First-principles data

With PBEsol on r2SCAN geometries, we obtain for vacancy-mediated migration of sodium in trigonal Ni₂Al₃ (P3̄m1, trigonal) (Ni-substitutional, in a pair with V_Ni, rich limits at Δμ_i = 0 or zero vacancy formation energy, whichever is reached first, without other compounds) (remark: the same calculation in r2SCAN missed its lab check; an upper bound; diffusion in real samples may be far faster) an activation energy of diffusion with equilibrium vacancies (Ni-rich) of 3.41 eV and an activation energy of diffusion with equilibrium vacancies (Al-rich) of 1.86 eV. With PBEsol on r2SCAN geometries, we obtain for Hf migration by the vacancy mechanism in RhSi (Pnma) (on Rh's site, paired with a vacancy of Rh, axes b < a < c, rich limits set by the pure elements or spontaneous vacancies, ignoring other compounds) (remark: the same calculation in r2SCAN missed its lab check; may not be converged with the cell's size; an upper bound; diffusion in real samples may be far faster) an activation energy of diffusion with equilibrium vacancies (Rh-rich) of 5.34 eV and an activation energy of diffusion with equilibrium vacancies (Si-rich) of 3.57 eV. Calculations on Pt migration by the vacancy mechanism in ZrC (Fm-3m) (on C's site, paired with a vacancy of C, rich limits set by the pure elements or spontaneous vacancies, ignoring other compounds) with r²SCAN (remark: this method missed its lab check; diffusion in real samples may be far faster) yield an activation energy of diffusion with equilibrium vacancies (Zr-rich) of 3.29 eV and an activation energy of diffusion with equilibrium vacancies (C-rich) of 4.43 eV. With r²SCAN, we obtain for vacancy-mediated migration of silver in cubic RhAl (Pm3̄m, cubic) (Rh-substitutional, in a pair with V_Rh, rich limits at Δμ_i = 0 or zero vacancy formation energy, whichever is reached first, without other compounds) (remark: this method missed its lab check; an upper bound; diffusion in real samples may be far faster) an activation energy of diffusion with equilibrium vacancies (Rh-rich) of 5.12 eV and an activation energy of diffusion with equilibrium vacancies (Al-rich) of 3.34 eV.